Calculated properties

| compound | case | method | remark | passivation reaction energy (negative if exothermic) exchanging atoms with Cl2 molecules (Fermi level at mid-gap of Si) [eV] | passivation reaction energy (negative if exothermic) from HCl, releasing 1/2 H2 (Fermi level at mid-gap of Si) [eV] |
|---|---|---|---|---|---|
| Si dangling bond (Si_3≡Si•) with added Cl near the Si2N2O/Si(001) interface | 1.0 Å into the Si from interface 2 | hybrid DFT (HSE06) | one site in one model; the site was built around H, so may be tight; a lower structure may be missing; not checked against measurements | -1.26 | -0.28 |